Simulation summary

r2SCAN meta-GGA gives Li8IrO6 [#148] a mass of O2 liberated in step 1 per unit mass of starting material of 9.3 %.